Calculated properties

Within r2SCAN with semicore states, an O atom (bonded to 3 In and 1 Zn at 2.06 to 2.41 Å) in amorphous InGaZnO4 (defect-free quenched configuration #1) (remark: such values missed their lab check; a learned potential made the glass; the sign means little, as η is near 1) is found to have a ¹⁷O QCC (C_Q) of -2.10 MHz.